Within revTPSS, monoclinic Sn2Ge3Se2Te2S [Cm] (remark: doubtful: it includes the strain energy of another functional's geometry) is found to have a formation energy referenced to the Cm phases of Sn2Ge3Se2Te3 and Sn2Ge3Se2S3 of 7.319 meV atom⁻¹.
When NiTe (P63/mmc) is measured, the formation enthalpy is -39 kJ/mol (298 K). Within DFT-PBEsol, hexagonal nickel(II) telluride is found to have a formation enthalpy of -0.22 eV per atom.
Within DFT-PBE, tetragonal TaZrCu(100) surface [I4mm] (5.8 Å slab) is found to have an E_vac − EF of 3.67 eV.
Within DFT-PBEsol, B4 magnesium selenide(11-20) surface (6.3 Å slab) is found to have an E_vac − E_CBM of 3.31 eV.
Within PBE+D3(BJ), monoclinic ordered In0.75Ga0.25Se [Cm] is found to have a lattice parameter a of 16.57 angstrom, a lattice constant b of 3.957 angstrom, a cell parameter along the c axis of 6.873 angstrom, a density ρ of 5.431 g/cm3, an average distance from each atom to its closest neighbor of 2.586 angstrom and a conventional-cell β of 97.95 degrees.
Within DFT-PBEsol, triclinic Ti2SnGeO8 [P-1] is found to have a Ti–neighbour distance averaged over the 6 closest atoms of 1.964 angstrom.
tetragonal FeCoNi [I4mm] was studied in DFT-PBE, where its DOS within ~0.2 eV of EF equals 1.064 states/eV per atom, its Fermi-surface average of vF equals 2.732 10⁵ m/s, its spin polarization ratio near the Fermi energy equals -69.04 % and its highest spin moment of any atom equals 2.623 Bohr magnetons.
Within DFT-PBEsol, trigonal CoNi2Si6 [P-3m1] is found to have a DOS within ~0.2 eV of EF of 0.177 states/eV per atom.
Within DFT-PBE, orthorhombic Ba3ZrTiSnO9 [Amm2] is found to have a formation enthalpy of -2.84 eV per atom.
Within DFT (LDA), CdZn4S3Se2 [Cm] is found to have a lattice parameter a of 6.721 angstrom, a lattice constant b of 3.889 angstrom, a cell parameter along the c axis of 16.15 angstrom, a density ρ of 4.990 g/cm3, an average distance from each atom to its closest neighbor of 2.352 angstrom and a S–neighbour distance averaged over the 4 closest atoms of 2.378 angstrom.
A Mn_Si^× center in cubic MoMn2Si [Fm-3m] (cell size N_atoms = 32) was studied in DFT-PBE, where its DOS within ~0.4 eV of EF equals 0.575 states/eV per atom, its spin polarization ratio near the Fermi energy equals 13.23 %, its total spin moment per cell equals 1.374 Bohr magnetons and its highest spin moment of any atom equals 1.732 Bohr magnetons.
orthorhombic Ta5WC6 [Cmmm] was studied in DFT-PBE, where its formation enthalpy equals -0.52 eV per atom.
A Nb_W center in a sheet of tungsten diselenide (WSe2) (8.33% Nb substitution) was studied in DFT-PBEsol, where its computed largest Eg near the Fermi energy equals 1.452 eV and its computed E_gap (HOMO-LUMO) equals 0.000 eV.
Within DFT (LDA), trigonal TaMoS3Se [P3m1] is found to have a DOS within ~0.4 eV of EF of 0.359 states/eV per atom.
chalcopyrite cadmium germanium arsenide [I-42d] was studied in DFT-r2SCAN, where its computed E_gap (HOMO-LUMO) equals 0.077 eV.
An I_Se center (site 2 of 3) in trigonal NbWSe3Te [P3m1] (site fraction 1/12) was studied in PBE+D3(BJ) (remark: doubtful: the average over energy may be far from the value at the Fermi level itself, and can even change the other way), where its DOS within ~0.4 eV of EF equals 0.362 states/eV per atom.